FeThO3 [Pnma]; r2SCAN+U; compression modulus: 168 GPa
TaRh4Zn2 [Cmmm]; DFT-r2SCAN; compression modulus: 195 GPa
rhombohedral yttrium sulfide (Y<sub>2</sub>S<sub>3</sub>) [No. 167]; DFT-r2SCAN; compression modulus: 76 GPa
monoclinic zinc hafnium nitride (ZnHf<sub>6</sub>N<sub>3</sub>) [No. 11]; DFT-r2SCAN; compression modulus: 167 GPa
hexagonal Ba<sub>5</sub>Bi<sub>2</sub>O<sub>9</sub>Cl<sub>2</sub> [No. 194]; DFT-r2SCAN; compression modulus: 49 GPa
Si9Se2 [P-4m2]; r2SCAN+rVV10; compression modulus: 49 GPa
orthorhombic Li-Pt-Ag-Sn compound Li<sub>7</sub>Pt<sub>2</sub>Ag<sub>9</sub>Sn<sub>6</sub> [No. 25]; DFT-r2SCAN; compression modulus: 76 GPa
cubic Hf-Ti-Os compound HfTi<sub>2</sub>Os [No. 225]; DFT-r2SCAN; compression modulus: 152 GPa